Formula & Space group & Case & Theory & Remark & Result \\
\hline
Ga$_{2}$GeSe & I$\bar{4}$2d & N$_{\mathrm{Se}}$, growth conditions most conducive to defect formation & r2SCAN with HSE06 band edges & - & formation energy in the 0 charge state with the Fermi level at the valence band maximum 2.19 eV; formation energy in the -1 charge state with the Fermi level at the valence band maximum 2.23 eV \\
PaOIBr & R3m & - & r2SCAN+rVV10 & - & Pa-projected spin moment magnitude from a calculation with spin-orbit coupling 0.58 Bohr magnetons; total m$_{s}$ (with SOC) 0.94 μB per formula unit \\
C$_{17}$H$_{17}$O$_{5}$P & P2$_{1}$ & Vac$_{\mathrm{O}}$, 2a site (-0.01, 0.3, 0.86), in equilibrium with the host's decomposition products & r2SCAN+rVV10 with HSE06 band edges & Its formation energy is below zero at every Fermi level, so either the crystal takes up this defect in bulk, or a competing phase that would limit it isn't listed & formation energy for E$_{F}$ in the middle of the band gap -0.26 eV \\
SrCuInS$_{3}$ & P2$_{1}$/m & In$_{\mathrm{Cu}}$ & DD-RSH-CAM & - & (+2/0) transition level above the valence band 1.65 eV; (+2/0) transition level below the conduction band 0.68 eV; (0/-2) transition level above the valence band 2.22 eV; (0/-2) transition level below the conduction band 0.11 eV \\
Heusler Co$_{2}$VSi & - & (111)-oriented surface, top layer a half layer of Si, then Co & r²SCAN & - & V magnetic moment (topmost sites, within atomic spheres) 0.39 Bohr magnetons \\
YPS & Pnma & P vacancy & DD-RSH-CAM & - & (+1/0) donor level above the valence band 0.36 eV; (+1/0) donor level below the conduction band 0.50 eV; (0/-1) acceptor level above the valence band 0.45 eV; (0/-1) acceptor level below the conduction band 0.42 eV \\
BaAl$_{4}$S$_{7}$ & Pmn2$_{1}$ & Ba$_{\mathrm{i}}$ & r2SCAN with HSE06 band edges & further charges may be stable & zero-phonon line for hole capture in charge state +1 3.22 eV; reorganisation energy λ for hole capture by a centre of charge +1 0.30 eV; mean phonon energy E$_{ph}$ for capture of a hole by the +1 charge state 38 meV; Huang–Rhys factor S (lower bound, hole capture, q = +1) 7.9; classical energy barrier for hole capture by multiphonon emission at charge +1 7.16 eV; PL band maximum ħω_max for radiative capture of a VBM hole in charge state +1 2.92 eV \\
Mg2HgSe3 & Cc & Al on Mg's site, site 4a at 0 0.08 0 & r2SCAN+rVV10 with HSE06 band edges & - & (+1/0) donor level above the valence band 2.17 eV; (+1/0) donor level below the conduction band 0.03 eV \\
SrPdIn & Pnma & (101)-oriented surface, top layer SrPd, then Sr & r²SCAN & - & shift of the outer Pd atoms toward the vacuum, relative to the slab midplane -0.31 angstrom; shift of the outer Sr atoms toward the vacuum, relative to the slab midplane 0.04 angstrom \\
NaPrTiO4 & P4/nmm & (100) surface, ending in NaPrTiO4 over NaPrTiO4, from the bulk band edges & HSE06 & 4f levels left out & E$_{vac}$ − E$_{CBM}$ 1.55 eV \\
Sm$_{2}$Ti$_{2}$O$_{5}$S$_{2}$ & I4/mmm & Vac$_{\mathrm{Ti}}$, growth conditions most conducive to defect formation & r2SCAN with HSE06 band edges & - & formation energy for E$_{F}$ in the middle of the band gap 3.93 eV \\
YbHgPb & P6$_{3}$/mmc & (10$\bar{1}$0)-oriented surface, top layer HgPb, then 2 Yb & r²SCAN & - & γ$_{surf}$ 0.60 J m-2 \\